Calculated properties

## rhombohedral Ru2NiCu (11-20) surface (R-3m, No. 166), thickness t = 6.5 Å
DFT (PBEsol) results
mean nearest-neighbour distance: 2.468 Å
slab thickness between the outermost nuclei: 5.035 Å
minimum distance between any two atoms: 2.427 Å

## InGa2Al2As5 (Cm), (010) surface, 6.2 Å film
HSE06 hybrid DFT results
calculated bandgap: 0.99 eV

## Al2PAs (R3m), (11-20) surface, 7.9 Å film
HSEsol results
electron affinity: 4.12 eV

## orthorhombic ZrAs2 (Pnma, No. 62)
DFT (PBE) results
remark: doubtful: it includes the strain energy of another functional's geometry
E_form: -0.84 eV/atom